Q: What does r2SCAN give for MgRh4Al3 [P4/mmm]?
A: The average volume per atom is 13.5 Å³/atom.

Q: What does r2SCAN give for SrAgO2 [P3112]?
A: The average volume per atom is 17.3 Å³/atom.

Task: estimate the r²SCAN+rVV10 result for AgTmGe2S4 [Pm, no. 6].
Answer: ΔEf -0.88 eV atom⁻¹

Q: What does r2SCAN give for KZr3C2O2 [R-3m, no. 166] (wavelength: 633, thickness: 10)?
A: The b* value is 23, the chroma in the L*a*b* color space is 24, the flat-surface solar absorptance is 59 %, the light transmittance τv of a layer of thickness 10 nm under daylight illumination is 53 %, the hyperbolic window width ΔE is 1.02 eV and the difference in %R between polarizations (λ = 633 nm) is 15 points.

Q: What does r2SCAN give for the Li-Mg-In compound Li2Mg2In [R3m, no. 160] (no spin)?
A: The average volume per atom is 19.7 Å³/atom.

Task: estimate the a learned potential result for the Hf-Zr-Re-Bi compound Hf3Zr3ReBi2 [P-62m, no. 189] (pair: Hf Zr).
Answer: lowest two-atom swap energy from a machine-learned potential (MLIP-relaxed cells, no DFT relaxation) 0.17 eV and MLIP energy of the most stable alternative ordering relative to the crystal (smallest cells, or any cell if clearly below the crystal, relaxed with the MLIP but not DFT) 20 meV/atom

Task: estimate the HSE06 result for Si3P2 [C2/m, no. 12].
Answer: theoretical VBM–CBM gap 1.89 eV

Task: estimate the r2SCAN result for Ba9HfSn8O27 (barium hafnium tin oxide) [R-3, no. 148].
Answer: magnetic moment per atom 0.00 μ_B/atom